bismuth magnesium titanate [P1, No. 1] was studied in DFT (r2SCAN), where its cv at 298 K equals 0.335 kJ/(kg K).
cadmium selenide [R3m, No. 160] was studied in r2SCAN+rVV10, where its cv at 298 K equals 0.251 kJ/(kg K).
Within DFT (r2SCAN), olivine-type beryllium aluminate is found to have a cv at 298 K of 0.815 kJ/(kg K).
Within r2SCAN+rVV10, LuRbSe2 [R-3m, No. 166] is found to have a cv at 298 K of 0.232 kJ/(kg K).
Within r2SCAN+rVV10, NaAcS2 [I41/amd] is found to have a cv at 298 K of 0.302 kJ/(kg K).
Within r2SCAN+rVV10, lead titanate [R-3, No. 148] is found to have a cv at 298 K of 0.325 kJ/(kg K).
Within r2SCAN+rVV10, gallium(III) sulfide [Cm, No. 8] is found to have a cv at 298 K of 0.468 kJ/(kg K).
Within r2SCAN+rVV10, BaSe2F10 [C2/c, No. 15] is found to have a cv at 298 K of 0.560 kJ/(kg K).
Y3ONSe2 [C2/m, No. 12] was studied in DFT (r2SCAN), where its cv at 298 K equals 0.336 kJ/(kg K).
Within DFT (r2SCAN), Th2N2Se [P-3m1] is found to have a cv at 298 K of 0.188 kJ/(kg K).
Within r2SCAN+rVV10, Cs2SrCd2Te4 [C2/m] is found to have a cv at 298 K of 0.203 kJ/(kg K).
Ag2TiSiO5 [P4/nmm] was studied in DFT (r2SCAN), where its cv at 298 K equals 0.451 kJ/(kg K).
Within r2SCAN+rVV10, Ba3B2S6 [C2/c, No. 15] is found to have a cv at 298 K of 0.369 kJ/(kg K).
CrSc3O6 [R-3, No. 148] was studied in r2SCAN+U, where its cv at 298 K equals 0.653 kJ/(kg K).
Bi2Se2S [R-3m] was studied in r2SCAN+rVV10, where its cv at 298 K equals 0.199 kJ/(kg K).
Within DFT (r2SCAN), α-potassium alanate is found to have a cv at 298 K of 1.20 kJ/(kg K).
Mg7SiN6 [Ibam, No. 72] was studied in DFT (r2SCAN), where its cv at 298 K equals 0.887 kJ/(kg K).
Y2CoPdO6 [P21/c] was studied in r2SCAN+U, where its cv at 298 K equals 0.447 kJ/(kg K).
Within DFT (r2SCAN), AuYO3 [P21/m, No. 11] is found to have a cv at 298 K of 0.292 kJ/(kg K).
CoBa2F6 [P-1, No. 2] was studied in r2SCAN+U, where its cv at 298 K equals 0.453 kJ/(kg K).
Within r2SCAN+U, V2O3F [Cmcm, No. 63] is found to have a cv at 298 K of 0.657 kJ/(kg K).
PbAgNaBr4 [Imma, No. 74] was studied in r2SCAN+rVV10, where its cv at 298 K equals 0.260 kJ/(kg K).
Within DFT (r2SCAN), HgMgSi2As4 [I-4, No. 82] is found to have a cv at 298 K of 0.309 kJ/(kg K).
Within DFT (r2SCAN), SnZn2SiN4 [Pmn21, No. 31] is found to have a cv at 298 K of 0.415 kJ/(kg K).